We ran HSE06 on a defect pair of aluminum-site zirconium and aluminum-site hafnium in aluminium nitride (charge 0, spin 1, about Cs symmetry, nucleus: N with 3 Al at 1.89 to 1.90 Å, 1 Hf at 2.10 Å and 1 Zr at 2.79 Å, 2.79 Å from the atom with the most spin) (remark: the ground state is unsure) and found that its ¹⁴N principal hyperfine coupling constant (smallest in magnitude) is -0.87 MHz, its intermediate-magnitude principal value of the ¹⁴N hyperfine tensor is 1.06 MHz, its principal ¹⁴N hyperfine coupling constant of largest magnitude is 1.32 MHz and its core contribution to A_iso(¹⁴N) is -0.65 MHz. We ran r²SCAN on HSE06 geometries on nitrogen on the gallium site in gallium mononitride (charge -2, spin 1, about C1 symmetry, nucleus: Ga with 4 N at 1.93 to 1.96 Å, 5.55 Å from the atom with the most spin) (remark: the state is in doubt; the ground state is unsure; the isotropic part lacks core polarization; in a test radical the isotropic part was over 25% off the all-electron value) and found that its A_iso(⁶⁹Ga) is 10.7 MHz and its ⁶⁹Ga anisotropic hyperfine parameter b (A∥ = a + 2b) is 0.64 MHz. We ran r²SCAN+rVV10 on r²SCAN geometries on an extra W atom in hydrogenated amorphous carbon (a-C:H) with 36% H (Fermi level at mid-gap) (remark: not checked against measurements; the glass is a bond-switching model; no lower charge was tried; an electronic state is unsure) and found that its minimum-energy charge state q is 0.00 e. We ran harmonic transition-state theory on rev-vdW-DF2 on the dissociation of adsorbed Al(N(CH3)2)2Cl into adsorbed Al(N(CH3)2)2 and Cl on Al-terminated Ni2Al3(10-11) (remark: this method missed its lab check on barriers) and found that its log10(k_1/s⁻¹), forward step, T = 200 °C is 3.9, its log10(k_1/s⁻¹), forward step, T = 300 °C is 5.7, its log10(k_1/s⁻¹), forward step, T = 400 °C is 7.0, its log10 of the reverse rate coefficient in s⁻¹ per surface site at 300 °C, for unit coverages of the reacting species is 8.2 and its base-10 logarithm of the reactive sticking coefficient at 300 °C is 0.0. We ran PBE0-D3(BJ)//ωB97X-D3(BJ) on gaseous Mg(EtCp)(NH2) (name: amido(ethylcyclopentadienyl)magnesium) (remark: not checked against measurements; the ion is at best metastable) and found that its adiabatic electron affinity E_ea is 0.05 eV and its vertical detachment energy (VDE) of the anion is 0.63 eV. When La on Zn's site in MgZnSe2 in P-4m2 (an ordered alloy) is calculated with r²SCAN+rVV10 (remark: this charge state isn't settled), the r_min(La–Se), charge state q = 0 is 2.95 Å and the distance of the La atom from the lattice site, charge 0 is 0.03 Å. When the band of the O-H stretch of hydrogen-bonded OH bonded to Si (the lower in wavenumber of 2 such; one mode per cell) at the reacting site after the step O-MoCl4* + H2O → O-MoCl3(OH)* + HCl (earlier: MoCl5 binds at O-H and loses Cl as HCl) on (101) surface of α-cristobalite SiO2 with 4.9 Q³ silanols/nm² (A_cell = 1.6 nm²) is calculated with r²SCAN+rVV10 (remark: not checked against measurements; the product may have lower forms), the infrared intensity per cell for polarization perpendicular to the surface is 84 km/mol. We ran r²SCAN+rVV10 on the reaction Ge-Ge + NH3 → Ge-NH2 + H-Ge of one molecule with one Ge-Ge bond in non-crystalline GeSe (for a typical Ge–Ge bond of 2.47 Å, with 2 Se and 2 Ge neighbors on the attacked atom and 2 Se and 2 Ge on the leaving atom, whose other bonds make angles of 91°, 102° and 151° with this bond) (remark: barely checked against measurements; a learned potential made the glass; probably about 0.2 eV too low, to judge by coupled cluster on molecules) and found that its E_TS (vs. free gas + empty glass) is 2.11 eV and its activation energy relative to the molecule's lowest-energy state next to the bond is 2.17 eV.